Computed values

formula  case  functional  remark  ²⁷Al Fermi contact coupling A_iso [MHz]  ²⁷Al dipolar hyperfine coupling b (A_∥ = a_iso + 2b) [MHz]
w-aluminum nitride  vacancy–Zr complex (V_N–Zr_Al), charge 0, spin 1, about Cs symmetry, nucleus: Al with 3 N at 1.90 to 1.92 Å, 2.93 Å from the atom with the most spin, mean of 2 alike  HSE06  the isotropic part lacks core polarization  81.8  7.69
corundum (alumina)  N–Cl complex (N_O–Cl_O), charge +1, spin 1/2, about C1 symmetry, nucleus: Al with 5 O at 1.85 to 2.00 Å and 1 N at 1.91 Å, 1.91 Å from the atom with the most spin  r2SCAN on HSE06 geometries  the isotropic part lacks core polarization  -24.1  1.58